DFT results

We ran harmonic transition-state theory on r2SCAN+rVV10//rev-vdW-DF2 on the reaction CHCHO* → HCO* + CH* on Ru(10-11) (remark: the same calculation in rev-vdW-DF2 missed its lab check on barriers) and found that its 200 °C forward rate constant, log10(k/s⁻¹) is 6.6, its 300 °C forward rate constant, log10(k/s⁻¹) is 7.8, its 400 °C forward rate constant, log10(k/s⁻¹) is 8.7 and its log10 k_b (s⁻¹ per site, unit coverages) at 300 °C is -1.6.
When CH2CO(ads) → CH2(ads) + CO(ads) on Mo(110) is calculated with harmonic transition-state theory on rev-vdW-DF2 (remark: this method missed its lab check on barriers), the 200 °C forward rate constant, log10(k/s⁻¹) is 6.2, the 300 °C forward rate constant, log10(k/s⁻¹) is 7.4, the 400 °C forward rate constant, log10(k/s⁻¹) is 8.3, the log10 k_b (s⁻¹ per site, unit coverages) at 300 °C is 4.5 and the log10 of the reactive sticking probability at 300 °C is 0.0.